Crystal; System; Method; Remark; log10 of the uptake rate ratio of Mo(110) to Si3N4 at 250 °C; log10 of the uptake rate ratio of Mo(110) to Si3N4 at 400 °C
Mo(110) (bare) against a-Si3N4 terminated by NH2 at 4.3 per nm² and NH at 4.3 per nm²; "initial uptake of MoCl5 after the inhibitor 1-octanethiol (100 Pa; a layer with a one-molecule gap in each cell wherever it stays), precursor at 10 Pa"; transition-state theory on rev-vdW-DF2//r²SCAN+rVV10 (no better than guessing on published processes); "this method missed its lab check on sticking probabilities; first steps on ideal surfaces, not a film's selectivity; one patch of a glass that a learned potential made; the slab has a lower form; this approach missed its lab check on selectivity; uptake on Mo(110) is rough; uptake on Si3N4 may be too high"; -5.2; -4.6